Computed values

AB-type thermal ALD process for Ru on Ru(10-11) (A = Ru(acac)2(CO)2, B = HCOOH), doses: 10 Pa for 2 s then 100 Pa for 10 s, with 5 s purges, acac: acetylacetonate; a mean-field microkinetic model on rev-vdW-DF2 (worse than guessing on published processes) (remark: this model missed its lab check; the precursor already loosens a ligand as it lands; the model has no sink for the precursor's carbon, so any that stays limits growth; no sign that the precursor is stable; rests on which adsorbates are assumed to crowd each other; the precursor may go on decomposing, so the real window may end far lower; the film may be impure); upper edge of the ALD window within the scanned range of 50 to 400 °C: 400 °C